Simulation summary

## NiSi2 (Fm-3m)
vdW-DF-C09 results
formation energy from the elements: -0.37 eV/atom
experimental value: formation enthalpy -94.2 kJ/mol (298 K)

## Hg3Mg3SeTe5 (P3m1, No. 156)
DFT-PBEsol results
formation energy from the elements: -0.51 eV/atom

## LiMoC2 (R-3m, No. 166)
DFT-PBEsol results
formation energy from the elements: 0.58 eV/atom

## ordered Ge0.75Sn0.25O2 (C2/m, No. 12)
DFT (r2SCAN) results
formation energy from the elements: -1.84 eV/atom

## HfGeSi2O8 (P2221, No. 17)
DFT-PBE results
formation energy from the elements: -2.42 eV/atom

## MoSi2-type Au2Al (I4/mmm, No. 139)
LAK results
remark: doubtful: it includes the strain energy of another functional's geometry
formation energy from the elements: -0.15 eV/atom
experimental value: Au2Al (phase not stated): formation enthalpy -0.361 eV/atom (298 K)

## GeIn2S2Te2 (Imm2, No. 44)
DFT-PBEsol results
formation energy from the elements: -0.21 eV/atom

## IrPt3Al6 (P3m1)
DFT-PBEsol results
formation energy from the elements: -0.95 eV/atom

## PbTiCO (P3m1)
DFT-PBE results
remark: doubtful: it includes the strain energy of another functional's geometry
formation energy from the elements: -0.48 eV/atom

## Ru3Nb3CN5 (P4mm)
DFT-PBEsol results
formation energy from the elements: -0.32 eV/atom

## Sr2HfRuO6 (I4/m, No. 87)
optB86b-vdW results
remark: doubtful: it includes the strain energy of another functional's geometry
formation energy from the elements: -2.85 eV/atom

## zinc-blende aluminium nitride
DFT (LDA) results
formation energy from the elements: -1.67 eV/atom
experimental value: AlN (P63mc): formation enthalpy -322 kJ/mol

## Pb2ZrHfO6 (P4/mmm)
MACE-MPA-0 (machine-learned potential) results
formation energy from the elements: -2.62 eV/atom

## Pt3Hg3In2 (Pm, No. 6)
DFT-PBE results
formation energy from the elements: -0.10 eV/atom

## ordered Sn0.5Ge0.5Bi2S4 (C2/m, No. 12)
DFT (LDA) results
formation energy from the elements: -0.39 eV/atom

## Ta5Ni4P4 (I4/m, No. 87)
DFT-PBE results
formation energy from the elements: -0.79 eV/atom

## K2NaNb3S9 (P3m1, No. 156)
DFT-PBEsol results
formation energy from the elements: -1.04 eV/atom

## CdRuP2 (R3m, No. 160)
DFT-PBEsol results
formation energy from the elements: 0.09 eV/atom

## CuAuSn (I4/mmm, No. 139)
DFT-PBE results
formation energy from the elements: -0.10 eV/atom

## CdCoO2 (R3m, No. 160)
DFT-PBEsol results
remark: not the ground state; doubtful: it includes the strain energy of another functional's geometry
formation energy from the elements: -0.71 eV/atom

## Ta6C5 (C2/m)
LAK results
remark: doubtful: it includes the strain energy of another functional's geometry
formation energy from the elements: -0.69 eV/atom

## Sr2NdNi3O8 (P4/mmm)
PBE+U results
formation energy from the elements: -2.10 eV/atom

## K2TiWO6 (P4/mmm, No. 123)
DFT (r2SCAN) results
formation energy from the elements: -2.61 eV/atom

## Ga2BP2Sb (P3m1)
DFT-PBE results
formation energy from the elements: 0.12 eV/atom

## Hf2Si2Ge3C (Fmm2, No. 42)
PET-OMat-S (machine-learned potential) results
formation energy from the elements: 0.18 eV/atom

## InB3P4 (P-43m, No. 215)
DFT-PBEsol results
formation energy from the elements: 0.04 eV/atom

## Ni2Cu2N (P4/mmm, No. 123)
SevenNet-0 (machine-learned potential) results
formation energy from the elements: 0.26 eV/atom

## Sn2CGe (Cm, No. 8)
SevenNet-l3i5 (machine-learned potential) results
formation energy from the elements: 0.55 eV/atom

## ordered Ge1.5Si0.5C (P3m1, No. 156)
revTPSS results
remark: doubtful: it includes the strain energy of another functional's geometry
formation energy from the elements: 1.22 eV/atom

## Fe2Pd7Cu19 (P4mm, No. 99)
DFT-PBE results
formation energy from the elements: -0.08 eV/atom

## Rb5NaSe3 (P-62m)
DFT-PBEsol results
formation energy from the elements: -0.91 eV/atom

## NaAgO (I4/mmm, No. 139), initialized in the I-4m2 phase
WC results
formation energy from the elements: -0.84 eV/atom